Crystal & Case & Functional & Remark & E_TS relative to neutral site + H2S(g) [eV] \\
\hline
a regular C-C bond near the interface of SiO2 on the polar faces of 4H-SiC (model 4) & 1.1 Å into the 4H-SiC from interface 1, the Si face, (0001), of 4H-SiC against SiO2, total charge 0, reaction: C-C + H2S → C-SH + H-C & RPBE & one path at one site in one model; an end point may not be fully relaxed; more than one step, with one saddle converged; not checked against measurements & 5.42 \\